Simulation summary

Task: estimate the r2SCAN+U result for Ba2CuIrO6 [I4/m].
Answer: calculated E_g (direct) 0.75 eV

Task: estimate the r²SCAN result for the (130) surface of PbY8Ta3O21 [C2].
Answer: specific surface energy 1.19 J m-2

Task: estimate the r2SCAN+rVV10 result for a neutral vacant Th site in Ca2ThF6 [P6_3/mmc] (Th-rich limit).
Answer: ΔE_f -1.11 eV

Task: estimate the r²SCAN result for Hg2Nb8N7 [P-3m1].
Answer: E_f -1.03 eV/atom

Q: What does r2SCAN+rVV10 give for CoHf2Te2 [C2/m]?
A: The E_f is -0.35 eV/atom.

Q: What does r²SCAN give for the (0001) surface of Hf3Tl2C2 [R-3m]?
A: The work function is 4.34 eV.

Task: estimate the r²SCAN result for the (110) surface of YHf2Au7 [P4/mmm].
Answer: work function 4.22 eV

Q: What does r²SCAN give for CsSc16N16 [I4/mmm]?
A: The E_f is -2.04 eV/atom.